Simulation summary

r2SCAN+U gives Sr2NbWO6 (Fm-3m) an electron density-of-states effective mass of 1.5 mₑ, an effective density of states in the conduction band at room temperature of 4.7e+19 cm⁻³, a splitting between the lowest CB and the next like-spin CB of 0.74 eV, an effective hole mass of 1.4 mₑ, a hole DOS effective mass of 2.9 mₑ and a hole effective density of states (Nv) at room temperature of 1.2e+20 cm⁻³.

DFT-r2SCAN predicts that Ba₂PdPt₄Ga₃ (P4̄m2, No. 115) has a total DOS at the Fermi energy calculated with SOC of 0.45 per eV per atom.

r2SCAN+U gives VSb3(PO4)4 (Pm) an electron density-of-states effective mass of 6.5 mₑ, an effective density of states in the conduction band at room temperature of 4.2e+20 cm⁻³, a splitting between the lowest CB and the next like-spin CB of 1.13 eV, an energy distance to the bottom of the conduction band of opposite spin of 1.23 eV, an effective hole mass of 1.5 mₑ and a hole DOS effective mass of 2.9 mₑ.

DFT-r2SCAN predicts that Ta5FeRu6 (Immm) has a formation enthalpy of -0.35 eV atom⁻¹.

DFT-r2SCAN gives Co₃Ge (Cmcm, No. 63) an elastic stiffness C44 of 60.8 GPa, an elastic stiffness C55 of 142 GPa and an elastic stiffness C66 of 116 GPa.

DFT-r2SCAN predicts that MgHf (P4/nmm, No. 129) has an elastic stiffness C11 of 169 GPa, an elastic stiffness C12 of 2.0 GPa, an elastic stiffness C13 of 33.9 GPa, an elastic stiffness C33 of 108 GPa, an elastic stiffness C44 of 57.9 GPa and an elastic stiffness C66 of 10.0 GPa.

r2SCAN+rVV10 shifted to the HSE06 gap gives Sr₂TbPaP₄ (P2/m, No. 10) a long-wavelength refractive index of 3.41, an ε∞ of 11.7, a refractive index at 589 nm of 3.57, an optical birefringence (λ → ∞) of 0.277, a Δn at 589 nm of 0.587 and a direct absorption edge (α = 1 μm⁻¹) of 0.89 eV.

r2SCAN shifted to the HSE06 gap gives Cs₂TmLuO₄ (P3̄m1, No. 164) a long-wavelength refractive index of 1.93, an ε∞ of 3.72, a refractive index at 589 nm of 1.96, an optical birefringence (λ → ∞) of 0.042, a Δn at 589 nm of 0.041 and a Vd of 39.

r2SCAN shifted to the HSE06 gap with spin–orbit coupling predicts that Ca₃BiTe (Cmce, No. 64) has a theoretical optical absorption onset relative to Eg of 0.29 eV, a direct absorption edge (α = 10 μm⁻¹) of 1.22 eV, an absorption coefficient at 589 nm from direct transitions of 19 per μm and a photovoltaic efficiency limit of a 0.5 μm film from direct optical transitions of 14.7 %.

DFT-r2SCAN gives NiZnSb₂ (P3̄m1, No. 164) a cell volume per atom of 19.7 Å³/atom.

DFT-r2SCAN predicts that IrZn₃ (Pmmn, No. 59) has a ⟨q_Bader⟩(Ir) of -1.12 e and a ⟨q_Bader⟩(Zn) of 0.37 e.

DFT-r2SCAN predicts that ZrFeGe2 (Pbam) has an electronic density of states at the Fermi level N(EF) of 0.46 per eV per atom.

r2SCAN+rVV10 predicts that Cs₃PaU₂As₆ (C2/m, No. 12) has a formation enthalpy of -0.87 eV atom⁻¹.

r2SCAN+U gives KCe(SO₄)₂ (P1̄, No. 2) a formation enthalpy of -2.38 eV atom⁻¹.

DFT-r2SCAN predicts that V8AlGe2 (C2/m) has an electronic density of states at the Fermi level N(EF) of 0.54 per eV per atom.

DFT-r2SCAN predicts that Sc₂CoGa₂ (C2/m, No. 12) has a Sc 3d partial density of states at the Fermi level per eV per Sc atom of 0.55, a Co 3d partial density of states at the Fermi level per eV per Co atom of 0.69, a Ga 4s partial density of states at the Fermi level per eV per Ga atom of 0.020 and a Ga 4p partial density of states at the Fermi level per eV per Ga atom of 0.32.

DFT-r2SCAN gives Zr₂InC MAX phase a R(450 nm) of 47 %, a R(550 nm) of 52 %, a R(633 nm) of 49 % and a R(650 nm) of 50 %.

DFT-HSE06 gives BiTeSe₃ (P2₁/m, No. 11) a theoretical VBM–CBM gap of 0.00 eV.

DFT-r2SCAN predicts that Nb₃PdCu (I4mm, No. 107) has a Nb 4d PDOS per atom integrated over occupied states of 4.2, a Nb 4d-band center vs. EF (occupied states) of -2.02 eV, a Pd 4d PDOS per atom integrated over occupied states of 9.2, a Pd 4d-band center vs. EF (occupied states) of -3.54 eV, a Cu 3d PDOS per atom integrated over occupied states of 9.7 and a Cu 3d-band center vs. EF (occupied states) of -3.11 eV.

DFT-r2SCAN gives VW (P2₁/m, No. 11) an absorption cross section per unit volume of a small sphere in water from 400 to 700 nm of 11 μm²/μm³ and an absorption cross section per unit volume of a small sphere in water from 700 to 1350 nm of 4.5 μm²/μm³.

r2SCAN+rVV10 gives AgPb5Br12 (C2/m) a cell volume per atom of 34.0 Å³/atom.

r2SCAN+rVV10 predicts that EuAcS₂ (P4/mmm, No. 123) has an average volume of europium atoms by Bader partitioning of 20.8 Å3, an average volume of actinium atoms by Bader partitioning of 25.5 Å3 and an average volume of sulfur atoms by Bader partitioning of 30.3 Å3.

DFT-r2SCAN predicts that ordered Ba₀.₅Sr₀.₅PdIn₂ (Amm2, No. 38) has an electric field gradient Vzz at Ba of 7.17 ×10²¹ V/m², a (Vxx − Vyy)/Vzz at the Ba site of 0.23, a magnitude of CQ(Ba) of 40.9 MHz, a frequency of the uppermost Ba NQR line of 20.6 MHz, an electric field gradient Vzz at Sr of 5.90 ×10²¹ V/m² and a (Vxx − Vyy)/Vzz at the Sr site of 0.79.

DFT-r2SCAN predicts that Zr₅Ga₂Sn (I4/mcm, No. 140) has a Zr 4d partial density of states at the Fermi level per eV per Zr atom of 0.92, a Ga 4s partial density of states at the Fermi level per eV per Ga atom of 0.018, a Ga 4p partial density of states at the Fermi level per eV per Ga atom of 0.20, a Sn 5s partial density of states at the Fermi level per eV per Sn atom of 0.010 and a Sn 5p partial density of states at the Fermi level per eV per Sn atom of 0.070.